Computed values

We ran B2GP-PLYP-D3(BJ)//ωB97X-D3(BJ) on gaseous TaBr4⁻ (triplet, anion of: tantalum tetrabromide) (remark: the singlet is spin-contaminated, so the true gap is probably about twice this) and found that its electronic energy of the singlet relative to the triplet is 0.29 eV.
When the etch step *NbF3 + *F → NbF4(g) (the Nb is an adatom, and takes F from the terrace) on Nb(110) + 3.3 F nm⁻² (terrace) (1.23 nm² cell) is calculated with r²SCAN+rVV10 (remark: the initial surface has a lower form; the open-shell product is less sure), the zero-point correction to the reaction energy (to the separated products) is -0.03 eV.
When aqueous [Ru(C2H7NO)(H2O)4]³⁺ (octahedral, doublet, ligand bound by 1 alcohol OH and 1 amine N, protonated at coordinated alcohol O; ligand, in any protonation state: ethanolamine) is calculated with B3LYP-D4/C-PCM with 12 explicit outer waters, the mean bond length from Ru to the ligand's alcohol OH is 2.039 Å, the mean bond length from Ru to the ligand's amine N is 2.082 Å, the mean bond length from Ru to water is 2.065 Å, the number of hydrogen bonds donated to the outer waters is 11 and the number of hydrogen bonds accepted from the outer waters is 1.
We ran DD-RSH-CAM on Ge substituting for B in monoclinic Al7BN8 (#8) (an ordered alloy) and found that its distance from the Ge atom to its nearest neighbour, N (charge +1) is 1.87 Å, its displacement of the Ge atom from the lattice site (charge +1) is 0.05 Å, its distance from the Ge atom to its nearest neighbour, N (charge -1) is 1.96 Å and its displacement of the Ge atom from the lattice site (charge -1) is 0.10 Å.
When gaseous GaH2Cl⁺ (doublet, cation of: chlorodihydridogallium) is calculated with ωB97X-D3(BJ), the shortest Ga-H distance (center to ligand) is 1.519 Å, the longest Ga-H distance (center to ligand) is 1.716 Å, the Ga-Cl distance is 2.110 Å, the smallest Cl-Ga-H angle is 72 degrees, the largest Cl-Ga-H angle is 151 degrees and the H-Ga-H angle is 137 degrees.
We ran r²SCAN+rVV10//rev-vdW-DF2 on Ir(acac) adsorbed on Ir(111) (acac: acetylacetonate) (remark: the same calculation in rev-vdW-DF2 missed its lab check) and found that its formation energy (against Ir(s), CH4(g), H2O(g) and H2(g)) is 5.90 eV.
When polar orthorhombic (Pca21) HfO2 with Sb on 18.8% of the cation sites and compensating vacancies on 4.69% of the O sites (stress-free, one quasi-random Hf26Sb6O61 cell, lowest unconstrained path found for polarization reversal in 32 formula units) is calculated with HSE06 on r²SCAN+rVV10 geometries, the calculated band gap (at the transition state) is 3.57 eV.
When wurtzite GaN with B on 20.8% of the cation sites (stress-free, one quasi-random Ga38B10N48 cell, single domain) is calculated with r²SCAN+rVV10, the clamped-ion elastic constant C33 is 504 GPa.
We ran transition-state theory on HSE06-D3(BJ)//r²SCAN+rVV10 on the reaction N-H* + Mo(NtBu)2(NMe2)2 → N-Mo(NtBu)2(NMe2)* + HNMe2 (Mo(NtBu)2(NMe2)2 = bis(tert-butylimido)bis(dimethylamido)molybdenum) on a-Si3N4 with 4.3 NH2/nm² and 4.3 NH/nm² (2.33 nm² cell, gas at 10 Pa) (remark: r2SCAN+rVV10 missed its lab check on sticking probabilities; its edge-sharing tetrahedra may be unusually reactive; one patch of a glass that a learned potential made; the slab has a lower form) and found that its Arrhenius activation energy of the reaction from the adsorbed state (250 °C) is 0.66 eV, its log10 of the rate constant of the reaction from the adsorbed state in s⁻¹ (250 °C) is 3.6, its log10 of the reverse rate constant in s⁻¹ (250 °C) is 11.2 and its log10 of the reaction probability per collision (250 °C) is -4.7.
When the reaction O-H* + MoO2Cl2 → O-MoO2Cl* + HCl at a full inhibitor layer of aniline (bound by aniline + OH* → C6H6N* + H2O; 2.7 per nm²) on amorphous MoO3 with 4.1 OH per nm² (a model of molybdenum's native oxide) (1.46 nm² cell) is calculated with rev-vdW-DF2//r²SCAN+rVV10 (remark: not checked against measurements; from a constrained structure, not a true saddle; one patch of a glass that a learned potential made), the transition-state energy (relative to the separated reactants) is 0.15 eV, the activation barrier (from the adsorbed state) is 0.82 eV and the shift of the transition-state energy by the inhibitor (inhibited less uninhibited surface, each at its best site) is -0.02 eV.
We ran PBE0-D3(BJ) on the gas-phase reaction NHNH → NHN + H (remark: not checked against measurements) and found that its reaction enthalpy at 298 K is 249.9 kJ/mol and its reaction entropy at 298 K and 1 bar is 121 J/(mol K).
We ran PBEsol on amorphous HfAl (a-HfAl) (melt-quenched) (remark: a learned potential made the glass) and found that its density is 9.03 g/cm³ and its volume change from the Cmcm crystal with as many atoms (uncertain by 0.5 points or more) is 2.2 %.